DFT results

[r2SCAN] PbHfF6 (Cmme): density = 7.42 g/cm³, energy above competing phases = -14 meV/atom, cohesive energy = 5.35 eV/atom
[r2SCAN] Ba₃CaNd₈O₂₀Pd₄ (#30): density = 7.26 g/cm³, energy above competing phases = 32 meV/atom
[r2SCAN+rVV10] BPa₃Sn (#221): density = 11.92 g/cm³, energy above competing phases = 203 meV/atom, cohesive energy = 6.25 eV/atom, states at Fermi level = 1.18 per eV per atom
[rev-vdW-DF2] ordered BSe₀.₅S₀.₅ (#160): density = 3.68 g/cm³, energy above competing phases = 51 meV/atom
[r2SCAN] Ba2Cu2O3 (C2/m): density = 5.05 g/cm³, energy above competing phases = 41 meV/atom, cohesive energy = 4.75 eV/atom
[r2SCAN] MgZrN2 (P3m1): density = 4.69 g/cm³, cohesive energy = 5.76 eV/atom
[r2SCAN+rVV10] half-Heusler AsIrTi: density = 10.27 g/cm³, energy above competing phases = -59 meV/atom, cohesive energy = 6.14 eV/atom
[r2SCAN] As₄EuNdNi₃ (#99): density = 7.95 g/cm³, energy above competing phases = 45 meV/atom, states at Fermi level = 0.65 per eV per atom
[r2SCAN+rVV10] HgO₄S (#63): density = 6.16 g/cm³, energy above competing phases = 29 meV/atom, cohesive energy = 3.70 eV/atom [experimental value: HgO4S (Pmn21): density = 6.47 g/cm³]
[r2SCAN] GaLa₂Rh₂ (#71): density = 8.33 g/cm³, energy above competing phases = 29 meV/atom, cohesive energy = 5.14 eV/atom, states at Fermi level = 0.68 per eV per atom
[r2SCAN+rVV10] PdTlPbBi (Cmc21), no spin: density = 11.65 g/cm³, cohesive energy = 3.24 eV/atom, states at Fermi level = 0.475 per eV per atom
[PBE] Cs₂P₃W₃ (#187): density = 6.95 g/cm³, energy above competing phases = 61 meV/atom, cohesive energy = 4.93 eV/atom, states at Fermi level = 0.64 per eV per atom
[r2SCAN+U] CuFeO₅Sr₂ (#47): density = 5.53 g/cm³, energy above competing phases = 19 meV/atom, states at Fermi level = 0.10 per eV per atom
[r2SCAN] B₆HRh₆ (#189), non-spin-polarized: density = 9.20 g/cm³, cohesive energy = 5.79 eV/atom, states at Fermi level = 0.139 per eV per atom
[r2SCAN] Ni₂Y₂Zr (#148): density = 6.12 g/cm³, energy above competing phases = 59 meV/atom, cohesive energy = 4.93 eV/atom, states at Fermi level = 1.06 per eV per atom
[r2SCAN+rVV10] I₄InLu (#12): density = 5.35 g/cm³, energy above competing phases = 50 meV/atom, cohesive energy = 3.32 eV/atom
[r2SCAN] GaHSnSr (#156): density = 5.20 g/cm³, energy above competing phases = -9 meV/atom, cohesive energy = 3.11 eV/atom
[r2SCAN+rVV10] Au₄CsInS₄ (#114): density = 6.85 g/cm³, cohesive energy = 3.56 eV/atom
[r2SCAN] CuRbSe (#194): density = 4.84 g/cm³, energy above competing phases = 45 meV/atom, cohesive energy = 3.17 eV/atom
[PBE] NiAs-type IrSb: density = 13.03 g/cm³, cohesive energy = 5.18 eV/atom, states at Fermi level = 0.52 per eV per atom
[r2SCAN] BeGeHgS₄ (#82): density = 4.63 g/cm³, energy above competing phases = 27 meV/atom, cohesive energy = 3.41 eV/atom
[PBEsol] orthorhombic HfO₃Pb (#55): density = 10.35 g/cm³
[r2SCAN] Sb₇Y₈ (#225): density = 5.55 g/cm³, energy above competing phases = 69 meV/atom, cohesive energy = 4.63 eV/atom, states at Fermi level = 0.33 per eV per atom
[r2SCAN] Ca8H (Fm-3m): density = 1.60 g/cm³, cohesive energy = 2.18 eV/atom, states at Fermi level = 0.796 per eV per atom